At the r2SCAN+rVV10 level, wurtz-stannite Cu₂MgSe₄Si shows an electron density-of-states effective mass of 0.18 m₀, a hole density-of-states effective mass of 1.18 m₀, a smallest splitting between the lowest and next conduction bands near the conduction band minimum of 0.53 eV, an electron effective mass in the lightest direction of 0.17 m₀, a m*_e along the heaviest axis of 0.20 m₀ and a splitting between the spin-up and spin-down conduction band minima of 0.00 eV.

According to r²SCAN, a (13-1)-oriented surface of Cd₇GeMg₁₆Se₁₆Te₈ (space group Pm, monoclinic) has a surface energy of 0.37 J/m^2.

At the r²SCAN level, Mn₄N₄Na (space group I4/m, tetragonal) shows a calculated bandgap of 0.00 eV.

At the r²SCAN level, P in an interstitial position in Hf₃Si (space group P4₂/n, tetragonal) shows an E_bind (single P interstitial) of 1.64 eV, a relaxation volume of one P interstitial of 14.4 Å^3 and a change in total magnetization of the cell upon insertion of one P atom of 0.00 μB.

At the r²SCAN level, CaTi2O4 (space group Cmcm) shows a net spin moment of 0.00 μ_B/atom.

At the RPBE level, the (210) surface of ZrCuSi (space group Pnma) (remark: on (210), next to Cu and Zr) shows a dissociative adsorption barrier of gas-phase H₂ (RPBE) of 0.22 eV, a RPBE activation energy for H₂* dissociation of 0.42 eV, a RPBE transition-state energy for H₂ dissociation of 0.22 eV and a final-state energy E_FS for H₂ dissociation (adjacent fragments, RPBE) of -0.53 eV.

At the r²SCAN level, Nb₂₇O (space group I4/mmm, tetragonal) (ISPIN = 1) shows a calculated bandgap of 0.00 eV.

At the r2SCAN, against HSE06's band edges level, Mg in an interstitial position in CdP₄Si₂Zn (space group I-4, tetragonal) shows an energy separation between the deepest defect level and the nearest band edge of 0.14 eV.

At the r²SCAN level, BaCd₁₁Hg₁₂O₂₄ (space group C2/m, monoclinic) shows a calculated bandgap of 1.09 eV.

At the r²SCAN level, Ca2Mg3Ag9 (space group C222) shows an E_ads of H₂O (r2SCAN) of -0.82 eV, an E_ads of NH₃ (r2SCAN) of -0.89 eV and a r2SCAN adsorption energy difference (H₂O minus NH₃) of 0.076 eV.

At the r²SCAN level, the (301) surface of In8Se (space group I4/mmm) shows a surface energy of 0.18 J/m^2.

At the r²SCAN level, a (001)-oriented surface of CrPd₆Te₂ (space group I4mm, tetragonal) (remark: on the Pd side of (001), next to Pd) shows an energy barrier for H₂S dissociation from the molecularly adsorbed state (r²SCAN) of 0.84 eV, a ΔE‡_diss from H₂S(g) (r²SCAN) of 0.43 eV, a r2SCAN final-state (FS) energy of H₂S split into neighbouring adsorbates of 0.34 eV and a r²SCAN transition state energy for dissociative chemisorption of H₂S of 0.432 eV.

According to r²SCAN, C₂NScZr₂ (space group P-3m1, trigonal) (ISPIN = 1) has a cell volume per atom of 12.7 Å^3/atom.

According to r2SCAN+rVV10, Au₂Bi₄Ra (space group P4₂/mnm, tetragonal) has a net spin moment of 0.00 μ_B/atom.

According to r2SCANh, CuGe₂₄P₆RuSi₃₂ (space group P1, triclinic) has a net spin moment of 0.00 μ_B/atom.

According to r2SCAN+rVV10, CrIn₃₁P₃₂ (space group Cmm2, orthorhombic) has a K_0 of 71 GPa.

In the lab, O2Te (P41212) shows a formation enthalpy of -77.1 kcal/mol (298 K). According to r2SCAN+U+rVV10, α-O₂Te (space group P4₁2₁2, tetragonal) has a heat of formation of -1.16 eV atom⁻¹.

At the r²SCAN level, Ga₇NiO₂₈Si₈ (space group P1, triclinic) shows a D_calc of 4.19 g/cc, a signed distance to the hull of all other phases (positive above) of 54 meV/atom and a cohesive energy of 5.70 eV atom⁻¹.

At the r2SCAN+rVV10 level, a neutral Br monovacancy in Br₂K₂ORb₂ (space group I4/mmm, tetragonal) (Br-rich conditions) shows a ΔE_f of 4.29 eV.

At the r²SCAN level, Ni4GaGe (space group Cmcm) shows a shear modulus of 60 GPa and an elastic modulus (E) of 163 GPa.

At the r²SCAN level, CsIrO₄ (space group I4₁/a, tetragonal) shows a shear modulus of 5 GPa and an elastic modulus (E) of 13 GPa.

At the r²SCAN level, Fe₁₃Si₃ (space group Pm-3m, cubic) shows an E_surf for the lowest-energy termination of the most easily formed face of 2.09 J/m^2 and a work function ϕ of the energetically favoured termination of the easiest-to-form crystal face of 4.68 eV.

At the r²SCAN level, Ba₆Ge₂O (space group P2₁/c, monoclinic) shows a heat of formation of -1.00 eV atom⁻¹.

According to r²SCAN, CaGe₄Mn₄Th (space group Cmmm, orthorhombic) has a net spin moment of 0.00 μ_B/atom.